| Formula | Space group | Method | Remark | Result |
|---|---|---|---|---|
| triclinic Cu₃(P₂O₇)₂ | P1̄ | HSE | - | computed least direct gap 1.87 eV |
| monoclinic Cs₃La₂SmS₆ | C2/m | r2SCAN+rVV10 shifted to the HSE06 gap | 4f levels left out | onset of direct absorption at 1 per μm 3.48 eV; computed onset above band gap 0.26 eV; onset of direct absorption at 10 per μm 3.67 eV; direct absorption at 589 nm 0.00 per μm; efficiency of an ideal solar cell 0.5 μm thick by direct absorption 1.3 % |
| tetragonal Hf₂VZn | P4/mmm | r²SCAN | - | mean interband ε2 from 800 to 2500 nm 33 |
| cubic Tl₃(SeO₄)F | P4̄3m | r²SCAN | - | mean Bader basin volume (Tl) 30.3 Å³; mean Bader basin volume (Se) 8.8 Å³; mean Bader basin volume (O) 17.2 Å³; mean Bader basin volume (F) 15.6 Å³ |
| monoclinic Ba₅Zn | C2/m | r²SCAN | - | site moments (Zn) 0.07 μB |
| monoclinic Na₃Cr₂ZrTe₆ | C2/m | r2SCAN+rVV10 | - | nearest neighbours (Cr–Te) 2.82 Å; nearest neighbours (Zr–Te) 2.91 Å; nearest neighbours (Na–Te) 3.13 Å |
| monoclinic Zn₂MnS₃ | Cc | r²SCAN | - | mean spins with what they induce (Mn) 4.92 μB |
| monoclinic KLi₂(OH)₃ | P2₁/m | r2SCAN+rVV10 | - | electron density of states mass 0.54 m_e; effective density of conduction states at 300 K 1e+19 per cm³; distance to the next conduction band 1.86 eV; hole mass 5.9 m_e; hole density of states mass 10 m_e; effective density of valence states at 300 K 8.2e+20 per cm³ |
| Ti3Ta2MoB4 | Amm2 | r²SCAN | - | nearest neighbours (B–B) 1.80 Å; nearest neighbours (Mo–B) 2.39 Å; nearest neighbours (Ta–B) 2.40 Å; nearest neighbours (Ti–B) 2.40 Å |
| monoclinic Zr₈O₃N | C2/m | r²SCAN | - | interband ε2 (0.5 eV) 47; interband ε2 (0.75 eV) 31; interband ε2 (1 eV) 25; interband ε2 (1.25 eV) 26; interband ε2 (1.5 eV) 25; interband ε2 (2 eV) 17 |
| monoclinic MgNb₂Rh₃Bi₃ | Cc | r²SCAN | - | distance to the next valence band 0.03 eV |
| monoclinic SrAgScSe₃ | C2/m | r2SCAN + spin-orbit coupling | - | valence spin splitting 0.00 meV; valence spin splitting coefficient α 0.00 eV Å; conduction spin splitting 0.00 meV; conduction spin splitting coefficient α 0.00 eV Å |
| GdYBr3 | C2/m | HSE | - | computed band gap 0.9 eV |
| orthorhombic CuPdIrS₄ | Imma | HSE | - | computed band gap 0.0 eV |
| MgTiCuZn | F-43m | r²SCAN | - | energy of formation -0.1 eV per atom |
| triclinic Sr₅Bi₃O₁₂ | P1̄ | r²SCAN | - | mean Bader basin volume (Sr) 16.8 Å³; mean Bader basin volume (Bi) 13.6 Å³; mean Bader basin volume (O) 15.4 Å³ |
| TlCa3I8 | R-3m | r2SCAN+rVV10 | - | colour CIELAB (L*) 39; colour CIELAB (a*) 0.00; colour CIELAB (b*) -6; colour CIELAB (C*) 6 |
| cubic Tl₂NiPdCl₆ | Fm3̄m | r2SCAN+U | - | sizes of spin moments (with spin-orbit coupling, Ni) 1.52 μB; sizes of spin moments (with spin-orbit coupling, Pd) 1.13 μB |
| cubic Tl₆VBr₈ | Fm3̄m | r2SCAN+U+rVV10 | - | sizes of spin moments (with spin-orbit coupling, V) 2.62 μB |
| Ca2Pd2In3 | C2/m | r²SCAN | - | interband ε2 (0.5 eV) 76; interband ε2 (0.75 eV) 50; interband ε2 (1 eV) 37; interband ε2 (1.25 eV) 25; interband ε2 (1.5 eV) 20; interband ε2 (2 eV) 13 |
| cubic TaFe | Pm3̄m | r²SCAN | - | interband ε2 (0.5 eV) 22; interband ε2 (0.75 eV) 23; interband ε2 (1 eV) 26; interband ε2 (1.25 eV) 30; interband ε2 (1.5 eV) 27; interband ε2 (2 eV) 24 |
| trigonal BaPb₂Cl₆ | P3̄1m | r2SCAN+rVV10 | - | band centre from the valence band top (filled shells, Cl 3p) -1.78 eV |
| monoclinic TiV₆Al₂ | C2/m | r²SCAN | - | shear modulus 70.9 GPa; Young's modulus 179 GPa; Poisson ratio 0.27; density 5.17 g/cm³; hydrostatic bulk modulus 127 GPa; universal anisotropy index 0.75 |
| monoclinic Sr₃Zn₂Sb₄ | C2/m | r2SCAN+rVV10 | - | nearest neighbours (Zn–Sb) 2.75 Å; nearest neighbours (Sr–Sb) 3.24 Å |
| monoclinic Na₆CdSi₂ | C2/m | r²SCAN | - | hole mass (along b) 0.23 m_e; hole mass (at 7° from [101]) 0.83 m_e; hole mass (at 2° from [10−1]) 8.7 m_e |
| tetragonal CrRh₄AgGa₂ | P4/mmm | r²SCAN | - | energy of formation -0.4 eV per atom |
| monoclinic Mn₂PdAu₂ | C2/m | r²SCAN | - | net moment 0.0 μB per atom |
| tetragonal TiPd₅P | P4/mmm | r²SCAN | - | net moment 0.0 μB per atom |
| cubic ZrCoRhGa | F4̄3m | r²SCAN | - | wavelength (dip in reflectance) 670 nm; reflectance (dip in reflectance) 44 % |
| NaTl2InI6 | R3 | r2SCAN+rVV10 | - | mean Bader charge (Na) 0.86 e; mean Bader charge (Tl) 0.64 e; mean Bader charge (In) 1.26 e; mean Bader charge (I) -0.57 e |
| KPaSb2 | R-3m | r2SCAN+rVV10 | - | mean electron mass 10.00 electron masses |
| hexagonal Y₃Zr₂Sb₃ | P6₃/mcm | r2SCAN+rVV10 | - | states at the Fermi level 0.52 per eV per atom |